Calculated properties

r²SCAN on r²SCAN+rVV10 geometries gives an O atom (in C2H6InO3; bonded to 2 O) of the adsorbed product of the step O-InMe2* + O3 → O-InMe(CH2-OOOH)* (earlier: InMe3 binds at O-H and loses Me as CH4) on α-cristobalite SiO2(101) surface with 4.9 single silanol groups per nm² (coverage 0.61 × 10¹⁴ cm⁻²) (remark: the product may have lower forms; less sure, as electrons probably drifted into a level that the hole pulls down) a final-state partial charge on O from Bader analysis, including the charge of the core hole of -0.02 e and an adsorbate Bader electron gain in the core-hole state (overstates charge transfer) of 0.14.
r²SCAN on r²SCAN+rVV10 geometries predicts that a surface O atom (bonded to H and Hf, and to B of the adsorbate; 0.2 Å above the adsorbate-free surface's top heavy atom) beside reacted B2H6 (rearranged) on HfO2(-111) (monoclinic, hydroxylated, 2.3 terminal OH nm⁻² + 2.3 bridging OH nm⁻²) (coverage 0.76 × 10¹⁴ cm⁻²) (remark: other products may be lower) has a ground-state Bader charge of O of -1.41 e and a final-state partial charge on O from Bader analysis, including the charge of the core hole of -0.90 e.
r²SCAN on r²SCAN+rVV10 geometries gives a surface O atom (bonded to H and 2 Al; donating an H bond to F; 2.0 Å below the adsorbate-free surface's top heavy atom) beside reacted HF (split into F (on Al) and H (on O)) on amorphous Al2O3 with 7.2 F atoms/nm² (coverage 0.90 × 10¹⁴ cm⁻²) (remark: one small patch, and a learned potential made the glass; the surface is metastable, as it has a lower form; other products may be lower) a ground-state Bader charge of O of -1.51 e and a final-state partial charge on O from Bader analysis, including the charge of the core hole of -0.90 e.